DFT results

According to r2SCAN with spin–orbit coupling, stibnite antimony(III) sulfide has an undoped Seebeck coefficient α at 600 K (scattering rate ∝ DOS) of -713 μV/K.

According to r2SCAN with spin–orbit coupling, Ba1 Sb2 Sr2 (P3̄m1) (remark: The undoped crystal's own electrons and holes change the coefficient by 10 μV/K or more up to 10¹⁸ per cm³ at 900 K, and the second set's often at heavier doping and lower temperature too. Those values hang on the gap, and on giving electrons and holes the same relaxation time. r2SCAN usually makes a gap too narrow. HSE06 gives these bands a gap of 1.58 eV) has an undoped Seebeck coefficient α at 600 K (scattering rate ∝ DOS) of -413 μV/K.

According to r2SCAN with spin–orbit coupling, BaCa2Te3 (P-3m1) has an undoped Seebeck coefficient α at 900 K (scattering rate ∝ DOS) of -26 μV/K.

At the HSE06 with spin–orbit coupling level, WMoSe4 (P-3m1) shows an undoped Seebeck coefficient α at 600 K (scattering rate ∝ DOS) of 637 μV/K.

According to r2SCAN with spin–orbit coupling, Ag1 Ba2 Cu1 F2 S2 (P4̄m2) has an undoped Seebeck coefficient α at 900 K (scattering rate ∝ DOS) of -1038 μV/K.

According to r2SCAN with spin–orbit coupling, Bi4 Ge1 Te7 (P3̄m1) (remark: The undoped crystal's own electrons and holes change the coefficient by 10 μV/K or more up to 10¹⁹ per cm³ at 300 K, up to 10²⁰ at 600 K and up to 10²⁰ at 900 K, and the second set's often at heavier doping and lower temperature too. Those values hang on the gap, and on giving electrons and holes the same relaxation time. r2SCAN can close a real gap. HSE06 gives these bands a gap of 0.01 eV) has an undoped Seebeck coefficient α at 300 K (scattering rate ∝ DOS) of -15 μV/K.

According to r2SCAN with spin–orbit coupling, rock salt lead monoselenide (Fm3̄m) (remark: The undoped crystal's own electrons and holes change the coefficient by 10 μV/K or more up to 10¹⁸ per cm³ at 300 K, up to 10¹⁹ at 600 K and up to 10²⁰ at 900 K, and the second set's often at heavier doping and lower temperature too. Those values hang on the gap, and on giving electrons and holes the same relaxation time. r2SCAN usually makes a gap too narrow. HSE06 gives these bands a gap of 0.14 eV) has an undoped Seebeck coefficient α at 300 K (scattering rate ∝ DOS) of -11 μV/K and an undoped Seebeck coefficient α at 900 K (scattering rate ∝ DOS) of -19 μV/K.

At the r2SCAN with spin–orbit coupling level, Y2Cu2O2SeS (P4mm) shows an undoped Seebeck coefficient α at 900 K (scattering rate ∝ DOS) of -1001 μV/K.